Calculated properties

When cleavage on the (111) plane of cubic TaC (space group Fm-3m, #225) (cut between atomic planes 1.29 Å apart, with C outermost on one side and Ta on the other) is calculated with PBEsol on rescaled r²SCAN geometries (remark: not checked against measurements; may be of another magnetic state; may depend on the slab's thickness), the ideal work of separation to form two surfaces relaxed with (1×1) periodicity is 9.13 J/m^2.
We ran PBE0-D3(BJ)/SMD//B3LYP-D4 with no outer waters and a literature proton hydration energy on the aqueous [TiOCl2(OH)(H2O)2]⁻/[TiCl2(OH)3(H2O)]²⁻ couple (remark: the same calculation in ωB97M-V/SMD missed its lab check; the method's mean absolute error on like measurements is 0.38 V) and found that its standard-state reduction potential referenced to SHE is -1.10 V.
When the band of the symmetric N-H stretch of weakly hydrogen-bonded NH2 bonded to Hf and Si (one mode per cell) at the reacting site before the step N-Hf(NH2)(NEtMe)2* + NH3 → N-Hf(NH2)2(NEtMe)* + HNEtMe (earlier: Hf(NEtMe)4 binds at N-H and loses NEtMe as HNEtMe, then NH3 replaces the grafted group's NEtMe with NH2, releasing HNEtMe) on β-Si3N4(0001) with NH2 and NH coverages of 6.0 and 6.0 nm⁻² (1.5 nm² cell) is calculated with r²SCAN+rVV10 (remark: such values missed their lab check in r2SCAN+rVV10; rough for a hydrogen-bonded group), the Morse estimate of the anharmonic vibrational wave number is 3295 cm^-1.
When the reaction I2* → 2 I* on Ni/Si-terminated NiSi(111) precovered with 13.0 O per nm² (1.16 nm² cell) is calculated with rev-vdW-DF2 (remark: this method missed its lab check on clean surfaces' barriers; the layer has a lower arrangement that the search missed; the surface itself rearranges; counts from the reactant's rearranged layer; the top may be too high, as its layer is in a higher form than the reactant's; may include a further rebuilding of the surface; any barrier to entering the layer is left out; only an estimate, as no saddle converged), the TS energy vs. gas-phase reactant is -0.56 eV.
We ran rev-vdW-DF2 on CH3OH on Ru(10-15) precovered with C7H11 (2,4-dimethylpentadienyl) at 1.2 per nm² (1.69 nm² cell, dmpd: 2,4-dimethylpentadienyl) (remark: this method missed its lab check on clean surfaces; the clean surface's cell may differ in width) and found that its ΔE_ads relative to the clean surface (positive = weaker adsorption) is 0.07 eV.
We ran ωB97M-V/SMD//B3LYP-D4 on the aqueous cleavage of the Si-N bond of Si(NHSiH3)F2-NHSiH3 (a cluster model of silicon nitride) by two HF (3 further explicit waters, etchant at 1 mol/L, its parts already together, associative path) (remark: this method missed its lab check; the change with temperature is unreliable; ωB97M-V's Si-N barriers are far below those from measured etch rates) and found that its overall free-energy barrier ΔG‡ (80 °C, largest climb from the reactants or any earlier minimum) is 52.9 kJ/mol and its log10 of the per-bond transition state theory rate in s⁻¹ at 80 °C with 1 M preformed etchant complex is 5.0.
When the gas-phase protolysis InCp + PH3 → In(PH2) + CpH is calculated with transition-state theory with Eckart tunneling on ωB97M-V//ωB97X-D3(BJ) (remark: this method missed its lab check on rates), the log10 of the per-collision reaction probability at 100 °C in the high-pressure limit is -23.5, the log10 of the per-collision reaction probability at 200 °C in the high-pressure limit is -19.4, the log10 of the per-collision reaction probability at 300 °C in the high-pressure limit is -16.6 and the log10 of the per-collision reaction probability at 400 °C in the high-pressure limit is -14.7.
When a defect pair of substitutional nitrogen on the oxygen site and the yttrium vacancy in cubic Y2O3 (charge +2, C1 symmetry, local vibrational mode: the highest of 3) is calculated with PBEsol at r²SCAN's lattice (remark: its lab check passed, but had no case like this), the harmonic vibrational frequency is 1293 cm^-1.
When the band of the rock of CH3 bonded to N (the 2nd highest in wavenumber of 4 such; one mode per cell) at the reacting site after the step Hf(NMe2)4 → Hf(NMe2)3* + NMe2* on uncovered (111) face of iridium (1.0 nm² cell) is calculated with r²SCAN+rVV10 (remark: such values missed their lab check in r2SCAN+rVV10; the product may have lower forms), the harmonic frequency is 1193 cm^-1 and the harmonic frequency with H replaced by D is 1043 cm^-1.
We ran rev-vdW-DF2 on the Mo(N(CH3)2)4* → Mo(N(CH3)2)3* + N(CH3)2* step on O-covered Mo(321) (13.2 O atoms per nm²) (1.67 nm² cell) (remark: this method missed its lab check on clean surfaces' barriers; the layer has a lower arrangement that the search missed) and found that its reaction barrier measured from the adsorbed reactant is 0.03 eV and its TS energy vs. gas-phase reactant is -4.30 eV.
We ran DFT (r2SCAN) on monoclinic (P21/c) Hf0.5Zr0.5O2 with uncompensated vacancies on 3.12% of the O sites (clamped to the polar phase's (001) plane at -2% biaxial strain, in its own lowest orientation, one quasi-random Hf16Zr16O62 cell) (remark: not checked against measurements) and found that its mean static dielectric constant at fixed strain is 18.2, its clamped out-of-plane static dielectric constant with the long axis normal to the film and the 2-fold axis in-plane is 15.5, its mean electronic dielectric constant is 5.13, its lowest principal low-frequency permittivity at constant strain, electronic plus ionic is 15.3, its intermediate principal low-frequency dielectric constant at constant strain, ionic plus electronic is 19.0 and its ε_max^S (static, largest principal value) is 20.4.
We ran r²SCAN with a full core hole on an O atom (neighbours Ga at 1.87 Å (which has 4 O), Zn at 1.94 Å (4 O), In at 2.13 Å (5 O); 2.86 Å from the defect) at an O vacancy (charge +2; the missing O was bonded to 1 In and 2 Zn; nearest metals Zn at 1.9 Å, Zn at 2.2 Å, Zn at 2.6 Å, In at 3.0 Å and In at 3.4 Å) in a-In–Ga–Zn–O with cation ratio In:Ga:Zn = 1:1:4 (1 eV broadening, energy scale calibrated to ZnO's measured peak) (remark: such values missed their lab check; a learned potential made the glass) and found that its oxygen K-edge XAS onset (0.25 Mb cross-section threshold) is 531.45 eV, its centre of gravity of the oxygen K-edge X-ray absorption spectrum over 528–548 eV is 538.46 eV, its 1st peak energy in O K-XANES (of 3 peaks) is 534.8 eV, its energy of the 2nd of 3 peaks in the O K-edge XANES is 536.8 eV and its energy of the 3rd of 3 absorption maxima at the oxygen K edge is 544.9 eV.
We ran r²SCAN molecular dynamics on the recoil ejection of HfBr2 from the surface of m-HfO2(-111) (bare, then O exchanged for 2 Br, 3.1/nm²) (kick along the outward normal to the group HfBr2 as a whole with ligands that it shared with its neighbours, which has 4 Hf-O and 3 Br-Hf bonds to the surface and whose Hf lies 2.50 Å below the highest atom, 1.31 nm² cell at 0 K, one trajectory after a recoil of 30.62 eV) and found that its potential energy change at 13.89 fs is 2.35 eV, its potential energy change at 25.18 fs is 4.97 eV, its potential energy change at 39.43 fs is 7.76 eV, its potential energy change at 54.51 fs is 10.06 eV, its potential energy change at 70.46 fs is 12.46 eV and its potential energy change at 90.18 fs is 15.21 eV.
When gaseous TiMeF (name: fluoro(methyl)titanium) is calculated with binary-encounter-Bethe (BEB) theory on G0W0 levels//ωB97X-D3(BJ) (remark: not checked against measurements), the maximum total electron-impact ionization cross section is 8.93 Å² and the electron energy at the ionization cross section maximum is 80 eV.
When the aqueous cleavage of the Si-C bond of SiF3-C6H5 (a cluster model of a low-k film, as made or after a plasma) by OH⁻ (3 further explicit waters, etchant at 1 mol/L, associative path) is calculated with ωB97M-V/SMD//B3LYP-D4 (remark: this method missed its lab check), the electronic energy of formation of the first intermediate (adduct) from the isolated reactants is -145.1 kJ/mol, the electronic energy at the second saddle point (forming Si···O bond) with the separated reactants taken as zero is -105.7 kJ/mol, the ΔE_elec of INT2 (adduct) vs. separated reactants is -112.5 kJ/mol, the electronic energy of the third transition state (Si–C bond breaking with hydrogen transfer) with respect to the isolated reactants is -8.0 kJ/mol and the relative electronic energy of the product complex (separated reactants set to zero) is -243.6 kJ/mol.
We ran ωB97M-V//ωB97X-D3(BJ) on the gas-phase ligand exchange W(CH3)6 + Si2H6 → WH(CH3)5 + CH3SiH2SiH3 (remark: not checked against measurements) and found that its enthalpy of activation at 298 K (singlet pathway, from separated reactants) is 56.7 kJ/mol.